DFT results

At the GFN1-xTB (tight binding) level, hexagonal InAl2P3 (P6322, no. 182) (biaxial ε∥ = -2.4%, (10-10) plane) (remark: without LO-TO splitting) shows a top zone-centre optical mode of 324 1/cm.